Computed values

Within LDA, Ce-doped polar orthorhombic HfO$_2$ (Pca2₁) with Ce on 6.25% of cation sites ((001)-oriented film at +1% biaxial strain, single Hf$_{30}$Ce$_2$O$_{64}$ special quasirandom structure) (remark: not checked against measurements) is found to have a mean static k value at fixed strain of 23.3, an ε$_⊥$ (static, normal to the film plane, fixed strain) of 23.2, an orientationally averaged ε$_∞$ of 5.34, a clamped static relative permittivity along a (long axis) of 20.8, an ε$_{22}$^S (static) of 25.9 and a static dielectric constant parallel to the polarization axis c at constant strain of 23.2.